NiRh2Sb3 (P63/mmc) was studied in r2SCAN+rVV10, where its ΔHf equals -0.18 eV per atom.
Within optB86b-vdW, Ba2Sr2BiSbTe (P212121) is found to have a ΔHf of -1.30 eV per atom.
MgS (P42/mnm) was studied in r²SCAN, where its bulk modulus B0 equals 54 GPa. In experiments on MgS (Fm-3m), the bulk modulus is 78.9 GPa.
the MnIrB(21-31) surface (P-62m) was studied in r²SCAN, where its surface formation energy equals 2.14 J m-2.